Computed values

r2SCAN gives Nb6GeSb [Pm-3] a states at Fermi level with spin-orbit coupling of 1.23 per eV per atom.

r2SCAN gives NbV8W3 [P3m1] a states at Fermi level with spin-orbit coupling of 0.55 per eV per atom and a cohesive energy with spin-orbit coupling of 5.56 eV/atom.

r2SCAN predicts that TaNi9Sn2 [P4/mmm] has a states at Fermi level with spin-orbit coupling of 0.32 per eV per atom.

r2SCAN gives EuAcPd4 [F-43m] a states at Fermi level with spin-orbit coupling of 0.80 per eV per atom.

r2SCAN+rVV10 predicts that Tl9ThTe6 [I4/m] has a states at Fermi level with spin-orbit coupling of 0.41 per eV per atom.

r2SCAN predicts that Fe2Ru2Ir5 [C2/m] has a states at Fermi level with spin-orbit coupling of 0.77 per eV per atom and a cohesive energy with spin-orbit coupling of 5.96 eV/atom.

r2SCAN+rVV10 gives K3Cr2HfSe6 [C2/m] a states at Fermi level with spin-orbit coupling of 0.48 per eV per atom.

r2SCAN gives PuRe2SiC [Cmcm] a states at Fermi level with spin-orbit coupling of 0.65 per eV per atom.

r2SCAN predicts that CsCl-type YTl [Pm-3m] has a states at Fermi level with spin-orbit coupling of 0.68 per eV per atom.

r2SCAN gives Sr2AgAu2 [Immm] a states at Fermi level with spin-orbit coupling of 0.48 per eV per atom.

r2SCAN gives Ba2PdTaO6 [Fm-3m] a states at Fermi level with spin-orbit coupling of 0.13 per eV per atom.

r2SCAN gives Hf4CuSi3 [Pmm2] a states at Fermi level with spin-orbit coupling of 0.48 per eV per atom and a cohesive energy with spin-orbit coupling of 5.96 eV/atom.